DFT results

We ran PET-OMat-S (machine-learned potential) on NbFe2In (space group Fm-3m) and found that its volume is 14 Å³ per atom.

We ran PBEsol on orthorhombic Sn3TeO4Br2 (space group Amm2, #38) and found that its volume is 19 Å³ per atom.